Calculated properties

Co3FeP4 [Pmc21] by PBE -> heat of formation -0.6 eV atom⁻¹
vanadium dibromide (VBr2) [P312] by r²SCAN+rVV10 -> net magnetic moment μ 0.3 μB per atom
MoTa2SnS6 [P6322] by r²SCAN+rVV10 -> volume 20 Å^3/atom
CsGeBr2Cl [Pmn21] by HSE06 -> calculated direct gap E_g^dir 1.80 eV
VMnF6 [P21/c] by r2SCAN -> volume 13 Å^3/atom
Cu2YBr6 [C2/m] by r²SCAN+rVV10 (remark: the magnetic order is undecided) -> max. atomic moment 0.31 μB, net magnetization 0.05 T, magnitude of the spin polarisation of the Fermi-level density of states 100 %, magnetic energy difference ΔE = E_other − E_FM (lowest-energy other order) 0.0 meV per magnetic atom
HfSeS [P3m1] by HSE06 -> calculated band gap 1.4 eV
ordered Ba0.5Sr0.5FeO2 [I-42m] by r²SCAN+U+rVV10 -> crystallographic density D_x 5.64 g cm⁻³, decomposition energy (negative if stable) 71 meV/atom